[PBEsol] PtCu3Zn4 in Pmma, Ga substitutional on Zn (site 2 of 2), on 1 of 16 sublattice sites: energy of substitution = -0.09 eV